- HfZrO4 (hafnium zirconate) (space group Pc, #7), La on the Zr site, spin-1/2 center of approximate C1 symmetry in the 0 charge state, polar o-phase, Hf and Zr ordered on alternate (001) planes: DD-PBE0 on HSE06 geometries (remark: a lower, rearranged state exists) net spin on all the Hf atoms 0.00 electrons, net spin on all the La atoms 0.03 electrons, net spin on all the O atoms 0.99 electrons, net spin on all the Zr atoms -0.02 electrons
- monoclinic hafnium(IV) oxide, Hf self-interstitial, +1 charge state, S = 1/2, symmetry close to C1: PBEsol on HSE06 geometries net spin on all the Hf atoms 0.68 electrons, net spin on all the O atoms 0.32 electrons